First-principles data

Within r2SCAN meta-GGA, the (111) surface of Al (Fm-3m) (9.2 Å film) is found to have an avg. NN distance rNN of 2.825 Å, a film thickness (nucleus to nucleus) of 6.981 Å and a closest atom–atom distance of 2.825 Å.

Within DFT (PBEsol), cristobalite-type BAsO4(100) (4.5 Å thick layer) is found to have an avg. NN distance rNN of 1.489 Å, a film thickness (nucleus to nucleus) of 3.051 Å and a closest atom–atom distance of 1.414 Å.

A slab cut parallel to the (001) plane of WNbSi4 (thickness ≈ 12 Å, As substituted for the outermost Si) was studied in DFT (PBEsol), where its avg. NN distance rNN equals 2.613 Å, its thickness between the outermost atoms equals 10.81 Å and its first-neighbor distance from a substitutional site to the film's host atoms equals 2.631 Å.

Within DFT (PBEsol), CdZn4Se5(100) (I-4m2) (4.0 Å thick layer) is found to have an avg. NN distance rNN of 2.388 Å, a film thickness (nucleus to nucleus) of 2.562 Å and a closest atom–atom distance of 2.363 Å.

Within DFT (PBEsol), In2PSb(11-20) (R-3m) (3.9 Å thick layer) is found to have an avg. NN distance rNN of 2.609 Å, a film thickness (nucleus to nucleus) of 2.796 Å and a closest atom–atom distance of 2.541 Å.

A 2D form of SnGeSeTe (Pm) (layer count 1) was studied in rev-vdW-DF2, where its avg. NN distance rNN equals 2.726 Å, its thickness between the outermost atoms equals 8.680 Å, its lattice constant a equals 4.216 Å and its unit cell dimension b equals 4.555 Å.

Within DFT (PBEsol), TiMoC(11-20) (P3m1) (4.5 Å thick layer) is found to have an avg. NN distance rNN of 2.026 Å, a film thickness (nucleus to nucleus) of 2.959 Å and a closest atom–atom distance of 1.997 Å.

The (010) surface of SiGe2N4 (P21/m) (4.5 Å film) was studied in DFT (PBEsol), where its avg. NN distance rNN equals 1.745 Å, its film thickness (nucleus to nucleus) equals 3.763 Å and its closest atom–atom distance equals 1.630 Å.

Within DFT (PBE), Ga2S2Te(100) (I4_1md) (14.5 Å thick layer) is found to have an avg. NN distance rNN of 2.383 Å, a film thickness (nucleus to nucleus) of 14.70 Å and a closest atom–atom distance of 2.272 Å.

Within DFT (PBEsol), Fe2Ni(100) (C2/m) (6.1 Å thick layer) is found to have an avg. NN distance rNN of 2.431 Å, a film thickness (nucleus to nucleus) of 4.198 Å and a closest atom–atom distance of 2.423 Å.

The (11-20) surface of Ga5P3As2 (R3m) (7.9 Å film) was studied in DFT (PBE), where its avg. NN distance rNN equals 2.382 Å, its film thickness (nucleus to nucleus) equals 6.669 Å and its closest atom–atom distance equals 2.346 Å.

The (100) surface of Ga5P4Sb (I-4m2) (3.9 Å film) was studied in DFT (PBEsol), where its avg. NN distance rNN equals 2.312 Å, its film thickness (nucleus to nucleus) equals 7.361 Å and its closest atom–atom distance equals 2.275 Å.

Within DFT (PBEsol), NbWMo(010) (Fmm2) (4.5 Å thick layer) is found to have an avg. NN distance rNN of 2.600 Å, a film thickness (nucleus to nucleus) of 2.327 Å and a closest atom–atom distance of 2.533 Å.

Within rev-vdW-DF2, a 2D form of In2ClBr (Amm2) (layer count 1) is found to have an avg. NN distance rNN of 2.927 Å, a thickness between the outermost atoms of 3.531 Å and a lattice constant a of 4.464 Å.

Within DFT (PBEsol), MoGeSi(110) (I4mm) (6.9 Å thick layer) is found to have an avg. NN distance rNN of 2.566 Å, a film thickness (nucleus to nucleus) of 4.825 Å and a closest atom–atom distance of 2.512 Å.

wurtzite AlAs(10-10) (10.5 Å thick layer) was studied in r2SCAN meta-GGA, where its avg. NN distance rNN equals 2.414 Å, its film thickness (nucleus to nucleus) equals 8.558 Å and its closest atom–atom distance equals 2.346 Å.

Within DFT (PBEsol), AuCuSn2(10-10) (P-3m1) (11.0 Å thick layer) is found to have an avg. NN distance rNN of 2.642 Å, a film thickness (nucleus to nucleus) of 9.403 Å and a closest atom–atom distance of 2.612 Å.

Within DFT (PBE), CoAl6(100) (C2/m) (4.3 Å thick layer) is found to have an avg. NN distance rNN of 2.486 Å, a film thickness (nucleus to nucleus) of 2.712 Å and a closest atom–atom distance of 2.424 Å.

Au3Bi(100) (Pmmn) (9.3 Å thick layer) was studied in DFT (PBE), where its avg. NN distance rNN equals 2.842 Å, its film thickness (nucleus to nucleus) equals 6.912 Å and its closest atom–atom distance equals 2.779 Å.

Within DFT (PBEsol), rutile WO2(100) (P4_2/mnm) (5.0 Å thick layer) is found to have an avg. NN distance rNN of 1.941 Å, a film thickness (nucleus to nucleus) of 5.122 Å and a closest atom–atom distance of 1.941 Å.

Ni2GeSi(100) (Pmn2_1) (5.1 Å thick layer) was studied in DFT (PBE), where its avg. NN distance rNN equals 2.288 Å, its film thickness (nucleus to nucleus) equals 3.359 Å and its closest atom–atom distance equals 2.243 Å.

Co2PdNi2(110) (I4mm) (7.1 Å thick layer) was studied in DFT-LDA, where its avg. NN distance rNN equals 2.364 Å, its film thickness (nucleus to nucleus) equals 5.734 Å and its closest atom–atom distance equals 2.305 Å.

Within DFT-LDA, Ti2CN(11-20) (R-3m) (7.5 Å thick layer) is found to have an avg. NN distance rNN of 2.020 Å, a film thickness (nucleus to nucleus) of 6.032 Å and a closest atom–atom distance of 1.957 Å.

A sheet of 4H-SnS2 (P63mc) (1 layer) was studied in PBE+D3(BJ), where its avg. NN distance rNN equals 2.583 Å, its thickness between the outermost atoms equals 2.969 Å and its lattice constant a equals 3.662 Å.